Calculations on the reaction CCCC* → 2 C2* on Al/Co-terminated CoAl(110) with harmonic transition-state theory on r²SCAN+rVV10//rev-vdW-DF2 (remark: the same calculation in rev-vdW-DF2 missed its lab check on barriers; the program warned about an electronic state; the energy of spin polarization is rev-vdW-DF2's; the slab's lower magnetic state isn't used) yield a log10 of the backward rate constant in s⁻¹ (300 °C, per site at unit coverages) of 1.1. With PBEsol at r²SCAN's lattice, we obtain for magnesium replacing silicon neighboring carbon replacing silicon (Mg_{Si}–C_{Si}) in beta-Si₃N₄ (#176) (charge 0, C1 symmetry, local vibrational mode: the 2nd highest of 4 found about its light atoms) (remark: further local modes may be missing) a harmonic wavenumber of 1218 cm-1.